[DFT-HSE06] N-for-O substitution in amorphous Ga-Zn oxide with 2 Ga to every 1 Zn, at an O site with original bond lengths of 1.82 and 1.95 Å (Ga–O) and 1.98 Å (Zn–O) (remark: a learned potential made the glass; not checked against measurements, and a related check on crystals missed; the RPA puts such levels lower in energy; one site in one model): transition level below conduction band (+1/-1) = 0.87 eV
[DFT-HSE06] V_O in low-density a-InGaZnO4 (4.75 g/cm³), avg. of 4 O sites, NN = 3 In (remark: a learned potential made the glass; not checked against measurements; the RPA puts such levels lower in energy): transition level below conduction band (+2/0, after any downhill hop at each charge) = 0.31 eV
[DFT-r2SCAN] N on O's site in amorphous In-Zn oxide (In:Zn = 5:1), at an O site originally bonded to In at 2.05 Å, In at 2.09 Å, In at 2.09 Å (remark: a learned potential made the glass; not checked against measurements, and a related check on crystals missed; the RPA puts such levels lower in energy; one site in one model; may include the glass's own relaxation; in a larger cell the conduction band may take its electrons; includes a lasting rearrangement of the glass): transition level below conduction band (+1/-1) = 0.11 eV
[HSE06 (relaxed in HSE06)] interstitial O in amorphous In-Zn oxide (In:Zn = 1:3), at a site where it rests at charge 0 as a peroxide ion, with O bonded to Zn at 1.94 Å, Zn at 2.08 Å, Zn at 2.15 Å, and O bonded to Zn at 1.99 Å, Zn at 2.14 Å, Zn at 2.29 Å (remark: a learned potential made the glass; not checked against measurements, and a related check on crystals missed; one site in one model; includes a lasting rearrangement of the glass; a lower form of another sort isn't counted): transition level below conduction band (0/-1) = -0.14 eV, transition level below conduction band (-1/-2) = 1.29 eV, transition level above valence band (-1/-2) = 0.83 eV
[HISS] an O vacancy in amorphous In-Ga oxide (In:Ga = 1:1), mean over sites (remark: a learned potential made the glass; not checked against measurements; some of its traps are shallow in r2SCAN, and may ionise in a larger cell): transition level below conduction band (+2/0) = -0.02 eV